one sulfur atom per cell adsorbed on Si-terminated fluorite NiSi2(111), (Ni) subsurface layer 0.78 Å below the top layer as cut, in-plane cell area 151 Å² by PBEsol + Boltzmann transport (remark: the same calculation in r2SCAN missed its lab check on pure metals) => diffusivity of surface scattering, 1 - p (0 if perfectly specular) 0.523, resistivity size-effect coefficient per surface, Δρ × t, thick-film limit 14.80 μΩ cm nm, non-specular (diffuse) scattering cross section per defect 3.7 Å², added resistivity × thickness versus the clean surface, scaled to one defect per nm² 1.06 μΩ cm nm
planar layered-hexagonal GaN, constrained flat, in-plane lattice fixed to that of wurtzite (0001) at +3% biaxial strain by HSE06 on r²SCAN+rVV10 geometries (remark: not checked against measurements) => ΔEv (Ev minus that of the wurtzite film, anion-referenced) 0.35 eV, CBM relative to the wurtzite film's CBM (anion-aligned) 0.34 eV